DFT-HSE06 run on AsSeS (C2/m) finished: calculated least direct gap = 1.05 eV
AMSET without the carriers' screening of phonons (r²SCAN's bands fitted to HSE06's, with spin-orbit coupling) run on Cu2Ga2Te3S (C2) finished: share of polar phonons in the pure crystal's scattering of holes at 600 K = 92 %, ratio of the best axis's peak power factor with holes at 600 K by AMSET to the worst axis's at that doping = 1.2, peak power factor with holes at 600 K by AMSET along the best axis = 28.0 μW/(cm K²), conductivity with 10¹⁹ holes per cm³ at 600 K by AMSET = 68 S/cm, mobility with 10¹⁹ holes per cm³ at 600 K by AMSET = 42 cm²/(V s)
HSE06, with r²SCAN's spin-orbit correction run on CsScW2O8 (P-3m1) finished: calculated band gap in the photodiode = 5.73 eV
Eliashberg theory (on r²SCAN's linear response, with PBEsol's spin-orbit correction) run on VW (Cmmm) finished: Sommerfeld coefficient γ in r2SCAN, with any correction for spin-orbit coupling = 6.99 mJ/(mol K²), superconducting temperature by anisotropic Eliashberg theory in r2SCAN, with any correction for spin-orbit coupling = 1.3 K, electron-phonon coupling λ in r2SCAN, with any correction for spin-orbit coupling = 0.48, superconducting temperature by isotropic Eliashberg theory in r2SCAN, with any correction for spin-orbit coupling = 1.1 K, London penetration depth without defects in r2SCAN, with any correction for spin-orbit coupling = 35 nm, coherence length without defects in r2SCAN, with any correction for spin-orbit coupling = 429 nm
r²SCAN+rVV10 run on Ga2TeSe2 (Cc) finished: shear modulus = 24 GPa, Young's modulus = 59 GPa
isotropic Eliashberg theory in r²SCAN run on Zr2As3Se (P4mm) finished: superconducting temperature by isotropic Eliashberg theory = 0.0 K
DFT-r2SCAN run on LaGe (Pnma) (remark: the magnetic order is undecided) finished: largest atomic moment = 0.07 μB, magnetisation = 0.00 T, size of the spin polarisation at Fermi level = 0.00 %, lead of parallel spins over the best other order = -3 meV per magnetic atom
r²SCAN+U run on Sr12Fe8O27 (P-1) finished: density = 5.32 g/cm³, energy above competing phases = -1 meV/atom, states at Fermi level = 0.08 per eV per atom